Calculated properties

(101) surface of α-cristobalite SiO₂ with 4.9 Q³ silanols/nm², band of the O-H stretch of weakly hydrogen-bonded OH bonded to Si and Zn (one mode per cell) at the reacting site after the step Zn-O-H* + Hf(NMe2)4 → Zn-O-Hf(NMe2)3* + HNMe2 (earlier: ZnMe2 binds at O-H and loses Me as CH4, then H2O replaces the grafted group's Me with OH, releasing CH4), in-plane cell area of 1.6 nm² | r²SCAN+rVV10 (remark: the product may have lower forms) | avg. bond length (stretching bonds): 0.972 angstrom | interatomic force constant along the bond axis, from the Cartesian Hessian: 45.5 eV/Å² | H···O hydrogen bond distance: 2.32 angstrom